First-principles data

Within r²SCAN+rVV10, BaO (100) on a KZnF3 (110) substrate, fit 2 is found to have a work of separation of 0.364 J/m², a shortest film–substrate distance of 2.70 Å and an interfacial dipole shift of -0.488 eV.